Calculated properties

We ran one-shot HSE06 on r²SCAN+rVV10 orbitals and geometries on an isolated slab with 6 metal-atom layers built from bulk P21/c ZrO₂ in the (-111) orientation (2 H₂O per face per 44 Å² cell, 2 La_Zr and 1 O vacancy, second-layer cation dopants) (remark: the same calculation in r2SCAN+rVV10 missed its lab check) and found that its energy of segregation from the slab's innermost layers (negative when energetically favourable) is -0.264 eV per La. When a free-standing rutile (P42/mnm) GeO₂(110) slab with 6 cation layers (2×1 cell with bare faces: 2 La substituted for Ge, 1 V_O, 36 Å² cell, dopant layer = 2nd cation layer from the surface) is calculated with r²SCAN on r²SCAN+rVV10 geometries (remark: the same calculation in r2SCAN+rVV10 missed its lab check), the energy of segregation from the slab's innermost layers (negative when energetically favourable) is -0.050 eV per La.